GeBi3SbTe7 (P3m1), +2.4% biaxial strain in the (0001) plane by HSE06@PBE -> theoretical electronic band gap 0.62 eV